We ran hybrid DFT (HSE06) on TiRhPdGa [I-4m2] and found that its density of states within about 0.4 eV of the Fermi energy is 0.211 states/eV per atom.